1. NiPtZr2Si4 (Pm), (100) plane strained biaxially by +3%: PET-OMat-S (machine-learned potential) E_strained − E_unstrained 13.80 meV per atom, avg. in-plane stress (+ = tension) 4.787 GPa
2. BiZnBaNa (F-43m): r²SCAN electron effective mass m* 0.19 m₀